DD-r2SCAN predicts that F on O's site next to Si on Hf's site in HfZrO4 in Pc (an ordered alloy, in its lowest form at each charge) (remark: not checked against measurements) has a ΔV$_{rel}$ (q = -1, E$_{F}$ = E$_{V}$) of 7.1 Å3, a V$_{rel}$ (q = -1, E$_{F}$ = CBM) of 4.9 Å3, a change in formation energy per unit tensile biaxial strain in the (001) plane for charge state -1 with the Fermi level at the valence band maximum of -248 meV/% and a formation energy strain slope, uniaxial tension ∥ [100], q = -1, E$_{F}$ − E$_{VBM}$ = 0 of -76 meV/%. GGA-PBEsol predicts that carbon in an interstitial position (C$_{i}$) in body-centered cubic Mo (in the energetically most favorable arrangement on its migration route) (remark: this method missed its lab check) has a defect relaxation volume of 8.1 Å3. DD-r2SCAN predicts that the complex formed by a boron substitutional on gallium and a fluorine substitutional on nitrogen (B$_{Ga}$–F$_{N}$) in wurtzite GaN (global-minimum configuration found for each charge state) (remark: not checked against measurements) has a ΔV$_{rel}$ (q = +2, E$_{F}$ = E$_{V}$) of -4.2 Å3, a V$_{rel}$ (q = +2, E$_{F}$ = CBM) of 7.9 Å3, a change in formation energy per unit tensile biaxial strain in the (001) plane for charge state +2 with the Fermi level at the valence band maximum of -31 meV/%, a rate of change of the formation energy with uniaxial-stress tensile strain along [100], q = +2, Fermi energy at the valence band edge, lowest value over orientations of -48 meV/% and a maximum strain derivative of the defect formation energy over orientations, uniaxial tension along [100], charge state +2, Fermi level at the VBM of 66 meV/%. r2SCAN meta-GGA gives Al on C's site next to a vacancy of C in C in Fd-3m (in its lowest form at each charge) a ΔV$_{rel}$ (q = -1, E$_{F}$ = E$_{V}$) of 4.8 Å3, a V$_{rel}$ (q = -1, E$_{F}$ = CBM) of 3.9 Å3, a change in formation energy per unit tensile biaxial strain in the (001) plane for charge state -1 with the Fermi level at the valence band maximum of -239 meV/%, a rate of change of the formation energy with uniaxial-stress tensile strain along [110], q = -1, Fermi energy at the valence band edge, lowest value over orientations of -241 meV/% and a maximum strain derivative of the defect formation energy over orientations, uniaxial tension along [110], charge state -1, Fermi level at the VBM of 4 meV/%. HSE06 hybrid DFT predicts that interstitial Cu in bixbyite In2O3 in Ia-3 (in the lowest form on its migration path) (remark: not checked against measurements) has a ΔV$_{rel}$ (q = +1, E$_{F}$ = E$_{V}$) of 11.4 Å3 and a V$_{rel}$ (q = +1, E$_{F}$ = CBM) of 17.4 Å3. HSE06 hybrid DFT gives zinc in an interstitial position (Zn$_{i}$) in β-Ga$_{2}$O$_{3}$ in C2/m (in the energetically most favorable arrangement on its migration route) (remark: a rival form or path lies close; not checked against measurements) a ΔV$_{rel}$ (q = +2, E$_{F}$ = E$_{V}$) of 15.4 Å3 and a V$_{rel}$ (q = +2, E$_{F}$ = CBM) of 30.2 Å3. HSE06 hybrid DFT predicts that a substitutional magnesium dopant (Mg$_{Ge}$) in diamond-cubic Ge (global-minimum configuration found for each charge state) has a ΔV$_{rel}$ (q = -2, E$_{F}$ = E$_{V}$) of 12.6 Å3, a V$_{rel}$ (q = -2, E$_{F}$ = CBM) of -3.7 Å3, a change in formation energy per unit tensile biaxial strain in the (001) plane for charge state -2 with the Fermi level at the valence band maximum of -74 meV/% and a formation energy strain slope, uniaxial tension ∥ [110], q = -2, E$_{F}$ − E$_{VBM}$ = 0 of -36 meV/%. r2SCAN meta-GGA predicts that W on Ru's site in hcp Ru in P63/mmc (remark: the same calculation in PBEsol missed its lab check) has a defect relaxation volume of 2.3 Å3, a rate of change of formation energy with (001) in-plane biaxial tensile strain of -60 meV/% and a strain derivative of the defect formation energy under uniaxial tension along [100] of -22 meV/%.